Calculated properties

| formula | case | functional | remark | Hf 4f7/2 core-level binding energy (CLBE, from the surface's pre-adsorption vacuum level, aligned to one measured peak) [eV] |
|---|---|---|---|---|
| fluorinated monoclinic HfO2(-111) with a surface F density of 18.3 × 10¹⁴ cm⁻² | surface Hf atom (bonded to 5 F and 3 O; 2.1 Å below the adsorbate-free surface's top heavy atom; one of 2 alike) beside intact adsorbed TiCl4, surface coverage 0.76 nm⁻² | r²SCAN ΔSCF on r²SCAN+rVV10 geometries | its lab check passed, but had no case like this; the surface is metastable, as it has a lower form; partly dissociated, with a bond stretched by over 18%; its calibration, in a metal, may not carry over; a bond of the surface opens; less sure for a transition metal in a compound | 24.28 |